First-principles data

BP (F-43m), twin lamella three spacings thick on (111), both faces together; r2SCAN meta-GGA; excess volume per unit fault area, ΔV/A 0.048 Å; fault-induced potential step ΔV (electron potential energy), crossing towards the cation face -0.092 eV
β-Si3N4(0001) with 6.0 NH2 and 6.0 NH per nm², etch step (*N)Si(OH)3 + H2O(g) → *NH + Si(OH)4(g) (H2O breaking the last Si-N back bond; once the site has reacted with 2 H2O), 1.50 nm² cell; ωB97M-V//r2SCAN+rVV10 with a CCSD(T) cluster correction (remark: r2SCAN+rVV10 missed its lab check on barriers); ΔE‡ relative to the adsorbed state 1.84 eV; saddle-point energy relative to the separated reactants 1.32 eV; reverse activation energy from the adsorbed products 2.56 eV
α-cristobalite SiO2(101) with 4.9 single silanols per nm², C atom (in C5H14InO; bonded to 3 H and In; one of 2 alike) of reacted InMe2(OiPr) (turned into C5H14InO (with H from the slab, on O)), coverage 0.61 per nm²; r2SCAN ΔSCF on r2SCAN+rVV10 geometries (remark: its lab check passed, but had no case like this; other products may be lower); E_B(C 1s) (adsorbate-free surface E_vac = 0, calibrated to one experimental line) 289.52 eV
a-In–Ga–Zn–O with cation ratio In:Ga:Zn = 2:1:2, O atom (neighbours Ga at 1.80 Å (which has 4 O), Zn at 2.04 Å (5 O), In at 2.07 Å (6 O); 2.8 Å from the defect) at interstitial H (charge -1; as H on metal; nearest metals Zn at 1.7 Å, In at 1.8 Å, In at 2.4 Å, In at 3.1 Å and Zn at 3.6 Å); LAK on r2SCAN geometries (remark: such values missed their lab check; a learned potential made the glass; usually not the lowest form at this charge); oxygen-17 quadrupolar coupling C_Q -3.88 MHz; asymmetry parameter η of the electric field gradient tensor 0.62
interstitial H in a non-crystalline In-Ga-Zn mixed oxide (In:Ga:Zn = 3:1:2 by moles of metal), Fermi level at the conduction band edge, relative to ½H₂; HISS (remark: a learned potential made the glass; the activation energy is too high, to judge by measurements); standard deviation across samples of the minimum formation energy plus long-range diffusion barrier, charge +1 0.14 eV
amorphous InGaZnO₄ with a low mass density of 4.75 g cm⁻³, O atom (bonded to 3 In; 2.87 Å from the defect) at interstitial H (charge -1; as a hydroxyl; nearest metals Zn at 2.3 Å, Ga at 2.3 Å, In at 2.6 Å, In at 2.8 Å and In at 2.8 Å); HSE06 on r2SCAN geometries (remark: such values missed their lab check; a learned potential made the glass; it may ionize in a larger cell; metals trap two of the electrons, and in HSE06 such forms are almost never as stable as charge +1; includes a lasting rearrangement of the glass); oxygen-17 quadrupolar coupling C_Q 6.01 MHz
Al3 Cu2 (P3̄m1), cell and coordinates from the r²SCAN meta-GGA; DFT (PBEsol); ballistic conductance per unit area across the (0001) plane 0.574 ×10¹⁵ S/m²; ballistic conductance per unit area across the (101̄0) plane 0.592 ×10¹⁵ S/m²; ballistic conductance per unit area across the (112̄0) plane 0.589 ×10¹⁵ S/m²; ballistic conductance per unit area across the (101̄1) plane 0.588 ×10¹⁵ S/m²
aqueous-phase reaction in which peroxyacetic acid oxidizes the Ge-Ge bond of the germanium model cluster GeH₂F-GeH₃, 1 M etchant, +3 explicit H2O, multi-step oxidation; ωB97M-V/C-PCM//B3LYP-D4 (remark: this method missed its lab check; in ωB97M-V/SMD it lies below a neighboring minimum, so is no barrier from that side); relative Gibbs free energy of TS1 (Ge-O bond forming and 2 H transfers, 25 °C, separated reactants set to zero) 65.0 kJ mol⁻¹